HfO₂:Zr (space group P42/nmc, 50 at.% Zr on a cation basis, dopants successively filling neighboring cation planes ⊥ the polar phase's a axis), variable-cell relaxation to zero stress, Hf₁₆Zr₁₆O₆₄ supercell / r2SCAN (remark: the same calculation in r2SCAN+rVV10 missed its lab check) / relative energy (polar Pca2_1 phase = 0): 56.7 meV per formula unit
antipolar orthorhombic (Pbca) ZrO2 with Gd on 6.25% of the cation sites and compensating vacancies on 1.56% of the O sites, stress-free, one quasi-random Zr30Gd2O63 cell / r²SCAN+rVV10 (remark: not checked against measurements) / relative energy (polar Pca2_1 phase = 0): -8.2 meV per formula unit
non-polar orthorhombic HfO₂ (space group Pbcn) co-doped with 6.25 cat.% La and 6.25 cat.% Nb, zero pressure, one Hf₂₈La₂Nb₂O₆₄ SQS / r2SCAN (remark: not checked against measurements) / relative energy (polar Pca2_1 phase = 0): 9.0 meV per formula unit
monoclinic (P21/c) Hf0.5Zr0.5O2 with Sc on 12.5% of the cation sites and Nb on 12.5% of the cation sites, stress-free, one quasi-random Hf12Zr12Sc4Nb4O64 cell / r²SCAN+rVV10 (remark: not checked against measurements) / relative energy (polar Pca2_1 phase = 0): -39.2 meV per formula unit